Calculations on Mg/Ti co-substituted wurtzite AlN with cation-site fractions of 8.33% Mg and 8.33% Ti ((0001) thin film, +3% epitaxial strain, one Al$_{40}$Mg$_{4}$Ti$_{4}$N$_{48}$ SQS supercell, lowest unconstrained path found for ferroelectric switching of 48 f.u.) with DFT (LDA) (remark: not checked against measurements) yield a switching barrier of 64.7 meV per formula unit.
With HSE06 on r2SCAN+rVV10 geometries, we obtain for o-Hf$_{0.5}$Zr$_{0.5}$O$_{2}$ (Pca2₁, polar) ((011) thin film, -3% epitaxial strain, one Hf$_{16}$Zr$_{16}$O$_{64}$ SQS supercell, lowest unconstrained path found for ferroelectric switching of 32 f.u.) (remark: not checked against measurements; the path passes a structure below both polar states) a switching barrier of 10.4 meV per formula unit.
With r2SCAN+rVV10, we obtain for polar orthorhombic (Pca21) HfO2 with Y on 12.5% of the cation sites, Ti on 6.25% of the cation sites and compensating vacancies on 3.12% of the O sites (stress-free, one quasi-random Hf26Y4Ti2O62 cell, lowest unconstrained path found for polarization reversal in 32 formula units) (remark: not checked against measurements; the polar phase is strongly distorted) a switching barrier of 54.8 meV per formula unit.
With DFT (r2SCAN), we obtain for Mg/Zr co-substituted wurtzite GaN with cation-site fractions of 16.7% Mg and 16.7% Zr ((0001) thin film, +2% epitaxial strain, one Ga$_{32}$Mg$_{8}$Zr$_{8}$N$_{48}$ SQS supercell, lowest unconstrained path found for ferroelectric switching of 48 f.u.) (remark: not checked against measurements) a switching barrier of 74.8 meV per formula unit.
Calculations on polar orthorhombic Hf$_{0.5}$Zr$_{0.5}$O$_{2}$ (space group 29) with a cation-site Ce fraction of 6.25% ((001) thin film, +3% epitaxial strain, one Hf$_{15}$Zr$_{15}$Ce$_{2}$O$_{64}$ SQS supercell, lowest unconstrained path found for ferroelectric switching of 32 f.u.) with DFT (r2SCAN) (remark: not checked against measurements; the path passes a structure below both polar states; its saddle is one of uniform reversal) yield a switching barrier of 0.6 meV per formula unit.
With r2SCAN+rVV10, we obtain for vacancy-compensated Gd-doped Pca2₁ HfO$_{2}$, Gd on 6.25% of cation sites and vacancies on 1.56% of O sites (film orientation (111), biaxial strain 0%, one Hf$_{30}$Gd$_{2}$O$_{63}$ SQS, switching path: uniform, via Pbcm, oxygen through the cation planes) (remark: not checked against measurements) a switching barrier of 160.5 meV per formula unit, an energy of the reversed state relative to the start, with the dopants left in place of 3.8 meV per formula unit, a spontaneous polarization (half the charge switched along c) of 66.9 μC/cm² and a spontaneous polarization (normal to the film) of 38.9 μC/cm².
Calculations on wurtzite AlN with Ca on 16.7% of the cation sites and Hf on 16.7% of the cation sites ((0001) film at +3% biaxial strain, one quasi-random Al32Ca8Hf8N48 cell, lowest unconstrained path found for polarization reversal in 48 formula units) with DFT (r2SCAN) (remark: not checked against measurements) yield a switching barrier of 36.7 meV per formula unit.
With r2SCAN+rVV10, we obtain for polar orthorhombic (Pca21) HfO2 with Si on 3.12% of the cation sites and Ti on 3.12% of the cation sites (stress-free, one quasi-random Hf30SiTiO64 cell, uniform polarization reversal through the tetragonal structure) (remark: not checked against measurements; the tetragonal structure is distorted) a switching barrier of 49.1 meV per formula unit, an energy of the reversed state relative to the start, with the dopants left in place of 4.4 meV per formula unit and a spontaneous polarization (half the charge switched along c) of 49.5 μC/cm².
Calculations on wurtzite GaN with Li on 12.5% of the cation sites and Zr on 25% of the cation sites (stress-free, one quasi-random Ga30Zr12Li6N48 cell, lowest unconstrained path found for polarization reversal in 48 formula units) with HSE06 on r2SCAN+rVV10 geometries (remark: not checked against measurements) yield a switching barrier of 59.0 meV per formula unit.
With r2SCAN+rVV10, we obtain for polar orthorhombic (Pca21) ZrO2 with Ca on 6.25% of the cation sites and Ta on 12.5% of the cation sites (stress-free, one quasi-random Zr26Ta4Ca2O64 cell, uniform polarization reversal through the tetragonal structure) (remark: not checked against measurements) a switching barrier of 33.9 meV per formula unit, an energy of the reversed state relative to the start, with the dopants left in place of -12.5 meV per formula unit and a spontaneous polarization (half the charge switched along c) of 51.5 μC/cm².
With DFT (PBEsol), we obtain for vacancy-compensated Nd-doped Pca2₁ ZrO$_{2}$, Nd on 6.25% of cation sites and vacancies on 1.56% of O sites ((111)-oriented film at +2% epitaxial strain, biaxial, one Zr$_{30}$Nd$_{2}$O$_{63}$ special quasirandom structure, uniform switching through the t-phase) (remark: not checked against measurements; probably an upper bound; the tetragonal structure is distorted) a switching barrier of 26.0 meV per formula unit.
With DFT (PBEsol), we obtain for Ca/Ti co-substituted wurtzite AlN with cation-site fractions of 8.33% Ca and 8.33% Ti (film orientation (0001), biaxial strain -3%, one Al$_{40}$Ca$_{4}$Ti$_{4}$N$_{48}$ SQS, switching path: uniform, via layered hexagonal) (remark: not checked against measurements) a switching barrier of 566.7 meV per formula unit, an energy of the reversed state relative to the start, with the dopants left in place of 12.1 meV per formula unit and a spontaneous polarization (half the charge switched along c) of 141.1 μC/cm².
With DFT (LDA), we obtain for Pca21 ZrO$_{2}$ with S replacing 1.56% of the anions (Zr$_{32}$O$_{63}$S simulation cell under stress-free conditions, homogeneous 180° switching through the Pbcm structure with oxygen crossing the metal-atom planes) (remark: not checked against measurements) a switching barrier of 115.2 meV per formula unit, an energy of the reversed state relative to the start, with the dopants left in place of 0.1 meV per formula unit and a spontaneous polarization (half the charge switched along c) of 62.8 μC/cm².
Calculations on polar orthorhombic (Pca21) Hf0.5Zr0.5O2 with Sr on 3.12% of the cation sites and compensating vacancies on 1.56% of the O sites ((111) film at +1% biaxial strain, one quasi-random Zr16Hf15SrO63 cell, uniform polarization reversal with oxygen crossing the cation planes, through Pbcm) with HSE06 on r2SCAN+rVV10 geometries (remark: not checked against measurements) yield a switching barrier of 176.9 meV per formula unit.
Calculations on vacancy-compensated La-doped Pca2₁ HfO$_{2}$, La on 6.25% of cation sites and vacancies on 1.56% of O sites ((111)-oriented film at +2% epitaxial strain, biaxial, one Hf$_{30}$La$_{2}$O$_{63}$ special quasirandom structure, uniform switching through the t-phase) with DFT (PBEsol) (remark: not checked against measurements; the tetragonal structure is distorted) yield a switching barrier of 50.4 meV per formula unit, an energy of the reversed state relative to the start, with the dopants left in place of 33.5 meV per formula unit and a spontaneous polarization (half the charge switched along c) of 42.8 μC/cm².
Calculations on Be/Sn co-substituted wurtzite AlN with cation-site fractions of 25% Be and 25% Sn (cell relaxed to zero stress, single Al$_{24}$Be$_{12}$Sn$_{12}$N$_{48}$ SQS, all units switched together via the layered hexagonal phase) with DFT (r2SCAN) (remark: not checked against measurements) yield a switching barrier of 303.5 meV per formula unit, an energy of the reversed state relative to the start, with the dopants left in place of 8.1 meV per formula unit and a spontaneous polarization (half the charge switched along c) of 131.5 μC/cm².
With DFT (LDA), we obtain for polar o-HfO$_{2}$ co-doped on the cation sublattice with Sc (3.12%) and V (3.12%) (at zero stress, one Hf$_{30}$ScVO$_{64}$ SQS realization, spatially uniform switching, roles of polar and spacer layers exchanged) (remark: not checked against measurements; another path to the same state is lower) a switching barrier of 112.0 meV per formula unit.
Calculations on wurtzite GaN containing 16.7 at.% indium relative to total cations (film orientation (0001), biaxial strain -1%, one Ga$_{40}$In$_{8}$N$_{48}$ SQS, switching path: uniform, via layered hexagonal) with DFT (PBEsol) (remark: not checked against measurements) yield a switching barrier of 572.4 meV per formula unit, an energy of the reversed state relative to the start, with the dopants left in place of 0.1 meV per formula unit and a spontaneous polarization (half the charge switched along c) of 132.7 μC/cm².
Calculations on Mg/Si co-substituted wurtzite GaN with cation-site fractions of 16.7% Mg and 16.7% Si (film orientation (0001), biaxial strain -2%, one Ga$_{32}$Mg$_{8}$Si$_{8}$N$_{48}$ SQS, switching path: uniform, via layered hexagonal) with DFT (LDA) (remark: not checked against measurements) yield a switching barrier of 619.7 meV per formula unit, an energy of the reversed state relative to the start, with the dopants left in place of 2.4 meV per formula unit and a spontaneous polarization (half the charge switched along c) of 145.6 μC/cm².
With DFT (PBEsol), we obtain for polar orthorhombic HfO$_{2}$ (space group 29) with a cation-site Ti fraction of 6.25% ((001)-oriented film at 0% epitaxial strain, biaxial, one Hf$_{30}$Ti$_{2}$O$_{64}$ special quasirandom structure, uniform switching through the t-phase) (remark: not checked against measurements) a switching barrier of 66.6 meV per formula unit, an energy of the reversed state relative to the start, with the dopants left in place of 1.9 meV per formula unit and a spontaneous polarization (half the charge switched along c) of 54.6 μC/cm².
With DFT (LDA), we obtain for polar o-Hf$_{0.5}$Zr$_{0.5}$O$_{2}$ co-doped on the cation sublattice with Ge (6.25%) and Ti (6.25%) (unstressed, one Hf$_{14}$Zr$_{14}$Ge$_{2}$Ti$_{2}$O$_{64}$ SQS, +P to −P along the lowest unconstrained path located, 32 f.u. switched) (remark: not checked against measurements; may be too low; the saddle is unconfirmed) a switching barrier of 14.5 meV per formula unit.
With r2SCAN+rVV10, we obtain for vacancy-compensated Er-doped Pca2₁ ZrO$_{2}$, Er on 6.25% of cation sites and vacancies on 1.56% of O sites ((111) thin film, -2% epitaxial strain, one Zr$_{30}$Er$_{2}$O$_{63}$ SQS supercell, lowest unconstrained path found for ferroelectric switching of 32 f.u.) (remark: not checked against measurements) a switching barrier of 23.0 meV per formula unit.
Calculations on polar o-HfO$_{2}$ co-doped on the cation sublattice with Ca (3.12%) and Nb (6.25%) (σ = 0, Hf$_{29}$Nb$_{2}$CaO$_{64}$ SQS (one configuration), homogeneous P reversal through P4_2/nmc) with DFT (LDA) (remark: not checked against measurements) yield a switching barrier of 66.8 meV per formula unit, an energy of the reversed state relative to the start, with the dopants left in place of -3.7 meV per formula unit and a spontaneous polarization (half the charge switched along c) of 57.1 μC/cm².
With DFT (r2SCAN), we obtain for Zr-doped wurtzite Al$_{0.75}$Sc$_{0.25}$N with Zr on 6.25% of cation sites and charge-compensating vacancies on 2.08% of cation sites (film orientation (0001), biaxial strain -1%, one Al$_{32}$Sc$_{12}$Zr$_{3}$N$_{48}$ SQS, switching path: uniform, via layered hexagonal) (remark: not checked against measurements) a switching barrier of 267.7 meV per formula unit, an energy of the reversed state relative to the start, with the dopants left in place of 9.3 meV per formula unit and a spontaneous polarization (half the charge switched along c) of 108.9 μC/cm².
Calculations on Sc,Cl-codoped polar orthorhombic ZrO$_{2}$ (Pca2₁) with Sc on 3.12% of cation sites and Cl on 1.56% of anion sites (at zero stress, one Zr$_{31}$ScO$_{63}$Cl SQS realization, spatially uniform switching, roles of polar and spacer layers exchanged) with r2SCAN+rVV10 (remark: not checked against measurements; the band's highest image may be no saddle; another path to the same state is lower) yield a switching barrier of 95.7 meV per formula unit.
Calculations on polar o-HfO$_{2}$ co-doped on the cation sublattice with Ba (3.12%) and Mo (3.12%) (at zero stress, one Hf$_{30}$BaMoO$_{64}$ SQS realization, spatially uniform switching, roles of polar and spacer layers exchanged) with HSE06 on r2SCAN+rVV10 geometries (remark: not checked against measurements; may be too low, as this method's own top may lie elsewhere) yield a switching barrier of 36.2 meV per formula unit.
With DFT (LDA), we obtain for polar o-Hf$_{0.5}$Zr$_{0.5}$O$_{2}$ co-doped on the cation sublattice with Ge (3.12%) and Ti (3.12%) (zero stress, one Hf$_{15}$Zr$_{15}$GeTiO$_{64}$ SQS supercell, coherent switching, oxygen moving across the cation planes, Pbcm pathway) (remark: not checked against measurements) a switching barrier of 140.3 meV per formula unit, an energy of the reversed state relative to the start, with the dopants left in place of -0.5 meV per formula unit and a spontaneous polarization (half the charge switched along c) of 70.9 μC/cm².
With DFT (r2SCAN), we obtain for vacancy-compensated Ba-doped Pca2₁ ZrO$_{2}$, Ba on 6.25% of cation sites and vacancies on 3.12% of O sites (film orientation (001), biaxial strain +2%, one Zr$_{30}$Ba$_{2}$O$_{62}$ SQS, switching path: uniform, via Pbcm, oxygen through the cation planes) (remark: not checked against measurements) a switching barrier of 137.4 meV per formula unit, an energy of the reversed state relative to the start, with the dopants left in place of 0.1 meV per formula unit and a spontaneous polarization (half the charge switched along c) of 68.1 μC/cm².
With DFT (PBEsol), we obtain for polar orthorhombic Hf$_{0.5}$Zr$_{0.5}$O$_{2}$ (space group 29) with a cation-site Ce fraction of 12.5% (film orientation (111), biaxial strain -2%, one Hf$_{14}$Zr$_{14}$Ce$_{4}$O$_{64}$ SQS, switching path: uniform, via Pbcm, oxygen through the cation planes) (remark: not checked against measurements) a switching barrier of 138.7 meV per formula unit, an energy of the reversed state relative to the start, with the dopants left in place of 8.2 meV per formula unit and a spontaneous polarization (half the charge switched along c) of 70.2 μC/cm².
With r2SCAN+rVV10, we obtain for polar o-ZrO$_{2}$ co-doped on the cation sublattice with Sr (3.12%) and Mo (3.12%) (zero stress, one Zr$_{30}$SrMoO$_{64}$ SQS supercell, coherent switching, oxygen moving across the cation planes, Pbcm pathway) (remark: not checked against measurements) a switching barrier of 123.1 meV per formula unit, an energy of the reversed state relative to the start, with the dopants left in place of 1.0 meV per formula unit and a spontaneous polarization (half the charge switched along c) of 67.5 μC/cm².
Calculations on vacancy-compensated Al-doped Pca2₁ Hf$_{0.5}$Zr$_{0.5}$O$_{2}$, Al on 6.25% of cation sites and vacancies on 1.56% of O sites ((001)-oriented film at +1% epitaxial strain, biaxial, one Hf$_{15}$Zr$_{15}$Al$_{2}$O$_{63}$ special quasirandom structure, uniform switching through the t-phase) with r2SCAN+rVV10 (remark: not checked against measurements; the tetragonal structure is distorted) yield a switching barrier of 42.2 meV per formula unit, an energy of the reversed state relative to the start, with the dopants left in place of 35.0 meV per formula unit and a spontaneous polarization (half the charge switched along c) of 39.4 μC/cm².
Calculations on Pca21-phase HfO$_{2}$ doped with 6.25% Y and 6.25% Gd (cation-site basis) and containing 3.12% compensating O vacancies (O-site basis) (at zero stress, one Hf$_{28}$Y$_{2}$Gd$_{2}$O$_{62}$ SQS realization, spatially uniform switching, roles of polar and spacer layers exchanged) with DFT (r2SCAN) (remark: not checked against measurements) yield a switching barrier of 47.8 meV per formula unit, an energy of the reversed state relative to the start, with the dopants left in place of 38.6 meV per formula unit and a spontaneous polarization (half the charge switched along c) of 41.3 μC/cm².